DFT results

According to HSE06, YTaNb3N5 [R-3m, No. 166] has a calculated Eg of 0.00 eV.

According to r2SCAN, LiAu3Bi3 [P63/m, No. 176] has a heat of formation of -0.10 eV/atom.